Calculated properties

Crystal; Space group; Theory; Calculated lowest direct bandgap including spin-orbit interaction [eV]
triclinic Ba2UO2(PO4)2; P-1; DFT-r2SCAN; 2.31
orthorhombic SrYAgTeSe2; Cmcm; r2SCAN+rVV10; 1.28
trigonal Li2HfBr6; P-31m; r2SCAN+rVV10; 3.47
triclinic CsHg2Cl4; P-1; r2SCAN+rVV10; 2.79
half-Heusler NbRuSb; F-43m; DFT-r2SCAN; 1.68
monoclinic KAgCu2Te2; C2/m; r2SCAN+rVV10; 0.50
rhombohedral Na3In3SnS8; R-3m; DFT-r2SCAN; 2.05
tetragonal LiTl2AgSe4; I-4; r2SCAN+rVV10; 0.29